DFT results

When N on O's site next to a vacancy of O in monoclinic ZrO2 (space group P21/c) (charge 0, spin 1/2, on the O site with 4 Zr at a mean 2.21 Å and the O site with 3 Zr at a mean 2.09 Å, about C1 symmetry, nucleus: Zr with 5 O at 2.09 to 2.18 Å and 1 N at 2.12 Å, 4.14 Å from the atom with the most spin) is calculated with PBEsol on HSE06 geometries (remark: hardly checked against measurements for such a metal; much of the isotropic part may be the PAW potential's error; the isotropic part is numerically unsure by about 3 MHz; the orbital term is left out, and may be large; the isotropic part lacks core polarization), the ⁹¹Zr isotropic hyperfine coupling constant is -39.0 MHz.
We ran DD-PBE0 on HSE06 geometries on the Nᵢ defect in monoclinic ordered Hf₀.₅Zr₀.₅O₂ (space group #7) (polar orthorhombic phase, Hf and Zr in alternate (001) planes, charge 0, spin 1/2, about C1 symmetry, nucleus: Zr with 7 O at 2.03 to 2.27 Å, 4.58 Å from the atom with the most spin) (remark: the isotropic part is numerically unsure by about 3 MHz; the isotropic part lacks core polarization) and found that its ⁹¹Zr isotropic hyperfine coupling constant is -5.66 MHz.